Computed values

| Crystal | Symmetry | Case | Functional | Remark | Work function [eV] |
|---|---|---|---|---|---|
| tetragonal ScLa2Te2S2(100) surface | I4/mmm | film 7.2 angstroms in thickness | HSE | doubtful | 2.96 |
| TaPd3 | Pmmn | (001) surface, 4.8 Å film | optB88-vdW | - | 5.01 |
| MnFeB2 | Amm2 | (010) surface, 7.2 Å film | HSE | - | 4.02 |
| tetragonal WTl2Br6(101) surface | I4/m | film 5.9 angstroms in thickness | BEEF-vdW | - | 4.81 |
| InPt3Rh | - | thin (001)-oriented layer, thickness ≈ 8 Å, indexed as {110} in the underlying tetragonal cell, Al substituted for the outermost In | HSE | - | 5.18 |
| trigonal Mo5Ta(10-10) surface | P-3m1 | film 11.6 angstroms in thickness | GGA-PBEsol | - | 4.06 |
| trigonal SnPd3Mg2(10-10) surface | P-3m1 | film 15.6 angstroms in thickness | BEEF-vdW | - | 3.99 |
| La2Mg6Ge3 | - | thin (10-10)-oriented layer, ~7 Å thick, indexed on the ordered crystal's axes, outermost Ge replaced by Pb | v2-sregTM | - | 3.82 |
| ZrMg | - | thin (001)-oriented layer, film thickness ~10 Å, {100}-oriented with respect to the parent cubic axes, Zn in place of the outermost Mg | HSE | - | 3.72 |
| orthorhombic Ti3NSe(110) surface | Cmcm | film 9.2 angstroms in thickness | mBEEF | - | 3.64 |
| Pt2NiSi4 | R-3m | (11-20) surface, 9.4 Å film | HISS | - | 5.03 |
| Zn3Au2Ni | - | thin (101)-oriented layer, ~9 Å thick, indexed on the ordered crystal's axes | HSE03 | - | 4.28 |
| Sc5CN4 | I4/m | (001) surface, 9.0 Å film | TM | - | 4.11 |
| HfCuSi2 | P4/nmm | (100) surface, 7.3 Å film | HSE | - | 4.38 |
| hexagonal BaSi2(10-11) surface | P6/mmm | film 8.7 angstroms in thickness | HSE | doubtful | 3.05 |
| orthorhombic Pt5RhTa6(001) surface | Immm | film 5.9 angstroms in thickness | r²SCAN | - | 4.59 |